{"compound": "Si0.5Ge0.5(100) with an Si-OH and an Ge-H end to every dimer, on alternate sides of the row", "system": "etch step (*GeH)(*Si)2Si(OH) + HCl(g) → (*GeH)(*Si)SiCl(OH) + *SiH (HCl breaking the Si-Si back bond), at a site where one Si atom starts bonded to O at 1.66, Si at 2.35, Si at 2.37, Ge at 2.47 Å, 1.22 nm² cell", "method": "ωB97M-V//r2SCAN+rVV10 with a CCSD(T) cluster correction", "remark": "r2SCAN+rVV10 missed its lab check on barriers; a lower path may exist; one random arrangement of the alloy", "activation energy from the adsorbed state [eV]": 1.72, "energy of the transition state relative to the isolated reactants [eV]": 1.32, "activation barrier in the reverse direction [eV]": 1.93}
{"compound": "bare W(110)", "system": "surface W atom (bonded to 10 W, and to Ti and Br of the adsorbate; level with the adsorbate-free surface's top heavy atom; one of 4 alike) beside reacted TiBr4 (split into Br2Ti (on W) and 2 × Br (on W)), coverage 0.88 per nm²", "method": "RPBE ΔSCF on r2SCAN+rVV10 geometries", "remark": "its lab check passed, but had no case like this; other products may be lower", "E_B(W 4f7/2) (E_F = 0, calibrated to one experimental line) [eV]": 31.11, "binding energy offset of the tungsten 4f7/2 photoemission peak from the substrate's own peak [eV]": -0.28}
{"compound": "bilayer of WSiGeN4 (N-Si-N-W-N-Ge-N from the bottom) on WSiGeN4 (N-Ge-N-W-N-Si-N from the bottom) sliding from AbBcBbA BaAcAaB to AbBcBbA CbBaBbC stacking", "system": "sites lettered from the bottom, anions in capitals", "method": "rev-vdW-DF2", "remark": "not checked against measurements", "fixed lattice constant (a = a_monolayer) [angstrom]": 2.959, "peak interlayer shear stress (out of AbBcBbA BaAcAaB stacking) [MPa]": 1320}
{"compound": "Ni diffusion in bulk hcp Ru", "method": "DFT (PBEsol)", "remark": "the same calculation in r2SCAN missed its lab check", "relative energy of substitutional Ni, referenced to the most stable Ni state there [eV]": 0.00, "energy of the Ni–vacancy pair on the Ru lattice sites above the Ni ground-state configuration there [eV]": 2.95}
{"compound": "aqueous complex formation ([Ge(H2O)4]^2+ + H2PO4^- = [Ge(H2PO4)(H2O)3]^+ + H2O)", "system": "ligand, in any protonation state: phosphate", "method": "LC-ωPBE-D3(BJ)/SMD//B3LYP-D4 with no outer waters", "remark": "the same calculation in ωB97M-V/SMD missed its lab check; the method's mean absolute error on like measurements is 10.4 log units", "log K for binding at 25 °C": 13.3}
{"compound": "the reaction Al(CH3)3Cl* → Al(CH3)2Cl* + CH3* on Al-terminated NiAl(100)", "method": "harmonic transition-state theory on r2SCAN+rVV10//rev-vdW-DF2", "remark": "the same calculation in rev-vdW-DF2 missed its lab check on barriers; a bond is so stretched that an adsorbate may be little more than its pieces", "log10 of the rate constant of the forward reaction in s⁻¹ at 200 °C": 12.6, "log10 of the rate constant of the forward reaction in s⁻¹ at 300 °C": 12.5, "log10 of the rate constant of the forward reaction in s⁻¹ at 400 °C": 12.4}
{"compound": "vacancy-compensated Ca-doped HfO2 in the antipolar Pbca structure, 6.25% Ca on cation sites, 3.12% V_O on O sites", "system": "clamped to the polar phase's (111) plane at +2% biaxial strain, in its own lowest orientation, one quasi-random Hf30Ca2O62 cell", "method": "HSE06 on r2SCAN+rVV10 geometries", "remark": "not checked against measurements", "calculated bandgap (counting any defect levels) [eV]": 5.29}
{"compound": "alpha-aluminium oxide", "space_group": "R-3c", "system": "pair made of gallium replacing aluminum and zirconium replacing aluminum, charge 0, spin 1/2, about C1 symmetry, nucleus: Al with 6 O at 1.82 to 1.98 Å, 3.64 Å from the atom with the most spin", "method": "r2SCAN on HSE06 geometries", "remark": "this charge is never the stable one; the isotropic part lacks core polarization", "isotropic ²⁷Al HFCC [MHz]": 17.2, "²⁷Al anisotropic hyperfine constant b (A∥ = a + 2b) [MHz]": 0.92}
{"compound": "reaction MoI* + H* → Mo* + HI* on Mo/Si-terminated tetragonal MoSi2(110)", "method": "rev-vdW-DF2", "remark": "this method puts whole depositions too far uphill", "reaction energy at infinite separation of the adsorbed species [eV]": 1.76}
{"compound": "reaction NiCp(NO)* → Ni(Cp)* + NO* on Si-terminated NiSi2(111) precovered with 7.8 H per nm²", "system": "1.15 nm² cell", "method": "r2SCAN+rVV10//rev-vdW-DF2", "remark": "the same calculation in rev-vdW-DF2 missed its lab check on clean surfaces' barriers; the layer rearranges into a higher form than its reference, and a lower one may exist", "activation barrier relative to the adsorbed reactant [eV]": 0.62, "E_a,app (from the gas-phase reactant) [eV]": -0.06}
{"compound": "ferroelectric orthorhombic (Pca2_1) Hf0.5Zr0.5O2(111) sandwiched between short-circuited Ir(111) electrodes", "system": "6 cation planes thick, ordered alloy, fcc Ir strained to fit the film, abrupt single-domain model, polarization counted from cubic fluorite, with 1/2 N added for each outermost cation at its top interface, polarized toward the top interface", "method": "TASK on r2SCAN+rVV10 geometries", "remark": "the same calculation in HSE06 missed its lab check", "n-type Schottky barrier with polarisation pointing away from the interface [eV]": 2.58, "electron barrier height for polarization directed toward the interface [eV]": 2.74, "hole barrier Φ_h at the interface with negative bound polarization charge [eV]": 2.75, "φ_Bp at the interface where P points from the film into the electrode [eV]": 2.59}
{"compound": "hafnium dioxide", "space_group": "Pca21", "system": "pair made of zirconium replacing hafnium and zirconium replacing hafnium, charge -1, spin 1/2, about C1 symmetry, nucleus: Hf with 7 O at 2.04 to 2.27 Å, 3.52 Å from the atom with the most spin", "method": "DD-PBE0 on HSE06 geometries", "remark": "the electron may be partly the host's own", "integrated spin magnetization in the atom's Voronoi volume [electrons]": 0.002}
{"compound": "H–Ge(100)(2×1) with one Ge–H bond per dimer atom", "system": "C atom (in CH3; bonded to 3 H, and to Ge of the surface) of reacted GaMe3 (split into C2H6Ga (on Ge) and CH3 (on Ge)), coverage 0.78 per nm²", "method": "r2SCAN ΔSCF on r2SCAN+rVV10 geometries", "remark": "its lab check passed, but had no case like this; other products may be lower", "C 1s core-level binding energy (CLBE, from the surface's pre-adsorption vacuum level, aligned to one measured peak) [eV]": 289.02}
{"compound": "nickel", "space_group": "Fm-3m", "system": "S–vacancy complex, ferromagnetic, S next to 12 Ni", "method": "RPBE", "remark": "rough, from a coarse k-mesh", "Ω_rel [Å3]": 1.7}
{"compound": "amorphous InGaZnO4 with 6.9 OH per nm²", "system": "band of the Si-N stretch of NH bonded to C and Si (mixed with the rock of SiH2 bonded to N and O; one mode per cell) at the reacting site before the step O-H* + O-SiH2(NHtBu)* → (O)2SiH2* + tBuNH2 (earlier: SiH2(NHtBu)2 binds at O-H and loses NHtBu as tBuNH2), 1.2 nm² cell", "method": "r2SCAN+rVV10", "remark": "such values missed their lab check in r2SCAN+rVV10; one small patch, and a learned potential made the glass", "harmonic frequency ω [cm^-1]": 617}
{"compound": "gaseous S(OH)2", "system": "name: dihydroxosulfur", "method": "binary-encounter-Bethe (BEB) theory on G0W0 levels//ωB97X-D3(BJ)", "remark": "not checked against measurements", "total electron-impact ionization cross section Q_ion(70 eV) [Å²]": 7.46, "total electron-impact ionization cross section Q_ion(100 eV) [Å²]": 7.42, "total electron-impact ionization cross section Q_ion(200 eV) [Å²]": 6.11, "total electron-impact ionization cross section Q_ion(500 eV) [Å²]": 3.69, "total electron-impact ionization cross section Q_ion(1000 eV) [Å²]": 2.27}
{"compound": "ordered Mg0.5Zn0.5Se", "space_group": "P-4m2", "system": "chromium replacing zinc, an ordered alloy", "method": "DD-RSH-CAM", "remark": "this method missed its lab check", "maximum stable charge state, q_max [e]": 1, "lowest stable charge state [e]": -1}
{"compound": "yttrium aluminum garnet (Y3Al5O12)", "system": "niobium replacing aluminum, on the 16a site with 6 O neighbours at a mean 1.92 Å", "method": "r2SCAN with HSE06 band edges", "remark": "such peaks were too low in GaN", "emission maximum assuming radiative hole capture by a center of charge +1 [eV]": 2.77}
{"compound": "the reaction HCOOH* → COOH* + H* on Mo(321) precovered with 3.0 (CH3)3CN per nm²", "system": "1.67 nm² cell", "method": "harmonic transition-state theory on RPBE//rev-vdW-DF2", "remark": "the layer has a lower arrangement that the search missed; counts from the reactant's rearranged layer; the search may have missed a lower arrangement of the layer; any barrier to entering the layer is left out", "decadic logarithm of the reactive sticking coefficient at 300 °C in the absence of blocking by the layer": -5.9}
{"compound": "AlH2Cl* → AlH2* + Cl* on the Al-terminated D0₂₃ ZrAl3(110) surface", "method": "RPBE//rev-vdW-DF2", "activation barrier relative to the adsorbed reactant [eV]": 0.39, "E_a,app (from the gas-phase reactant) [eV]": -1.31}
{"compound": "gaseous Hf(OMe)4(NMe3)", "system": "name: tetramethoxo(trimethylamine)hafnium", "method": "PBE0-D3(BJ)//ωB97X-D3(BJ)", "remark": "not checked against measurements", "vertical IE [eV]": 8.61, "adiabatic ionization energy (AIE) with the cation as a loose complex of fragments [eV]": 7.51}
{"compound": "hexagonal La2O3(0001) with no adsorbates", "system": "etch step *OH + *OH → *O + H2O(g) (H2O forming from OH and a neighbouring OH; once the site has reacted with 2 HF), 1.20 nm² cell", "method": "r2SCAN+rVV10", "remark": "other bonds change too", "calculated E_g (thin slab with surface states, after the step, any gaseous product desorbed) [eV]": 4.34}
{"compound": "two-layer PtSSe on SnS2 heterostructure in the AbC AcB stacking, with S-Pt-Se sequence from the bottom in the top layer", "system": "sites lettered from the bottom, anions in capitals, strained to a common lattice", "method": "rev-vdW-DF2 with spin-orbit coupling", "remark": "not checked against measurements", "calculated bandgap [eV]": 0.79}
{"compound": "the gas-phase insertion Ti(N(CH3)2)2Cl2 + SiCl2 → Ti(N(CH3)2)2(SiCl3)Cl", "method": "transition-state theory with Eckart tunneling on PW6B95-D3(BJ)//ωB97X-D3(BJ)", "remark": "the same calculation in ωB97M-V missed its lab check on rates; overstated, as the saddle lies below the reactants; may be far slower at low pressure", "log₁₀ of the second-order rate constant (cm³ molecule⁻¹ s⁻¹) in the infinite-pressure limit at 100 °C": -10.1, "log₁₀ of the second-order rate constant (cm³ molecule⁻¹ s⁻¹) in the infinite-pressure limit at 200 °C": -11.2, "log₁₀ of the second-order rate constant (cm³ molecule⁻¹ s⁻¹) in the infinite-pressure limit at 300 °C": -12.0, "log₁₀ of the second-order rate constant (cm³ molecule⁻¹ s⁻¹) in the infinite-pressure limit at 400 °C": -12.5}
{"compound": "bare Ta(110)", "system": "ordered monolayer of the phosphonic acid C10H6F17O3P (R-PO(OH)2 → RPO3* + H2, R = 1H,1H,2H,2H-perfluorodecyl), 2.61 molecules per nm², 1 per cell", "method": "rev-vdW-DF2", "remark": "this kind of calculation missed its lab check; such tilts were far too large", "tail tilt angle θ from the surface normal [degrees]": 51}
{"compound": "dissociation of adsorbed SiH3CH3 into adsorbed SiH2CH3 and H on the Br-covered, Si-terminated NbSi2(10-12) surface (6.5 Br nm⁻²)", "system": "1.53 nm² cell", "method": "optB88-vdW//rev-vdW-DF2", "remark": "not checked against measurements; the surface itself rearranges; an adsorbed state may be short-lived", "reaction energy at infinite separation of the adsorbed species [eV]": 0.09}
{"compound": "(B_Mg)_2(N_O)_2 in rock-salt MgO, 16-f.u. cell", "system": "lowest arrangement found, stress-free, space group Cc", "method": "r2SCAN+rVV10", "remark": "not checked against measurements; the rock-salt cell is probably only metastable", "B-site ECoN": 3, "Δr_max(B) from the ideal site [angstrom]": 1.01, "Δr_max(N) from the ideal site [angstrom]": 0.23, "Δr_max(O) from the ideal site [angstrom]": 0.39}
{"compound": "gas-phase dissociative electron attachment e⁻ + Co(EtCp)F → CoF⁻ + EtCp", "method": "PBE0-D3(BJ)//ωB97X-D3(BJ)", "remark": "not checked against measurements", "thermodynamic threshold energy at 0 K [eV]": 2.02}
{"compound": "interstitial H near the interface of nitrided SiO2 on Si(110)", "system": "9.4 Å into the Si from interface 1, bonded to 2 Si at charge +1, bonded to 1 Si at charge -1", "method": "HSE06 hybrid DFT", "remark": "one site in one model", "total spin moment in charge state 0 [Bohr magnetons]": 1, "length of the shortest bond formed by the H atom, with Si, charge state 0 [angstrom]": 1.621, "Q(H) from IAO analysis, charge state 0 [e]": -0.11, "Hirshfeld spin on the main spin-bearing atom, Si, q = 0 [Bohr magnetons]": 0.21}
{"compound": "clean TiN(100)", "system": "surface Ti atom (bonded to 5 N, and to O of the adsorbate; level with the adsorbate-free surface's top heavy atom; one of 2 alike) beside reacted BuPO3H2 (split into C4H10O3P (on Ti) and H (on Ti)), coverage 0.56 per nm²", "method": "r2SCAN on r2SCAN+rVV10 geometries", "remark": "other products may be lower", "net Bader charge of the titanium atom in the ground state [e]": 1.97, "net Bader charge of the core-ionized titanium atom, core-hole charge included [e]": 1.60}
{"compound": "a-Ga-Zn-O (cation ratio Ga:Zn = 1:1)", "system": "Ga atom (bonded to 4 O; 3.02 Å from the defect) at interstitial H (charge +1; as a hydroxyl; nearest metals Zn at 2.4 Å, Zn at 2.4 Å, Zn at 2.4 Å, Zn at 2.7 Å and Ga at 2.7 Å)", "method": "r2SCAN meta-GGA", "remark": "such values missed their lab check; a learned potential made the glass", "NQCC C_Q for Ga-71 [MHz]": -15.9, "asymmetry η_Q of the quadrupole coupling tensor": 0.77}
{"compound": "oxidation of the silicon–hydrogen bond of Si(OH)3-H with H2SO5 in aqueous medium", "system": "3 further explicit waters, etchant at 1 mol/L, its parts already together, multistep oxidation", "method": "LC-ωPBE-D3(BJ)/SMD//B3LYP-D4", "remark": "this method missed its lab check", "Gibbs free energy of association of the separated reactants into the reactant complex at 25 °C [kJ/mol]": 16.8, "Gibbs energy change at 25 °C on going from the separated reactants to transition state 1 (Si-O formation accompanied by 2 H transfers) [kJ/mol]": 53.2, "ΔG(INT) vs. separated reactants (adduct, 25 °C) [kJ/mol]": 48.8, "relative free energy of the second TS (reference: separated reactants), H–O bond forming as the Si–H and O–O bonds break, with 2 H transfers, 25 °C [kJ/mol]": 111.7, "ΔG of the product complex vs. separated reactants (25 °C) [kJ/mol]": -450.0}